DFT results

Rhenium replacing tantalum (ReTa) in L12 Rh3Ta (1-in-8 replacement) was studied in r2SCAN, where its unit cell dimension a equals 3.858 Å, its ⟨dNN⟩ (dopant site, 12-fold coordination) equals 2.692 Å and its change in cell volume per atom equals -0.451 %. Within r2SCAN, Cu4Sn3Bi (Pmm2) is found to have a unit cell dimension a of 4.201 Å, a lattice parameter b of 5.052 Å and a lattice constant c of 7.292 Å. Within r2SCAN, the Ag-Cu compound Ag4Cu (P4/mmm, No. 123) is found to have a unit cell dimension a of 2.890 Å, a lattice constant c of 19.31 Å, a mass density of 10.20 g cm⁻³, a ⟨dNN⟩ of 2.782 Å and a min. internuclear distance of 2.671 Å. Within r2SCAN, the La-Rh-Pd-In compound LaRhPdIn2 (P4/nmm, No. 129) is found to have a unit cell dimension a of 4.594 Å, a lattice constant c of 10.65 Å, a mass density of 8.538 g cm⁻³, a ⟨dNN⟩ of 2.779 Å and a min. internuclear distance of 2.608 Å.